According to r2SCAN, Hf3B2O [P3m1] has a net moment of 0.0 μB/atom. According to HSE06, Na2CaTa2Nb2O8 [Amm2] has a net moment of 0.0 μB/atom. At the r2SCAN level, Sr3In4Ga2As6 [P2/m] shows a net moment of 0.0 μB/atom. At the r2SCAN+rVV10 level, HgZnSe2 [I-42d] shows a net moment of 0.0 μB/atom.